Computed values

hydroxylated rutile SnO2(110), with 4.7 terminal OH and 4.7 bridging OH per nm², etch step *Sn + *OH + HCl(g) → *Sn-Cl + H2O(g) (HCl turning OH into H2O), cell area 1.29 nm² by r2SCAN+rVV10 (remark: sensitive to the slab's thickness) → Sn-Cl distance in the product between the atoms that were meant to bond 4.21 Å